DFT results

## (110) Sr₂Rh surface (#225), outermost layer Sr₂Rh, subsurface Sr₂Rh
r2SCAN results
surface energy σ: 0.62 J/m^2

## (010) Ca₂Zn₂Bi₃ surface (#12), outermost layer Ca₂Zn₂Bi₃, subsurface Ca₂Zn₂Bi₃
r²SCAN+rVV10 results
surface energy σ: 0.70 J/m^2

## Ca3Mg2Cu2As4 (P-3m1), (0001) surface, ending in Mg over As
r2SCAN results
surface energy σ: 0.70 J/m^2

## ilmenite-type ZnTiO3 (R-3), (0001) surface, ending in Zn over 3 O
r2SCAN results
surface energy σ: 0.73 J/m^2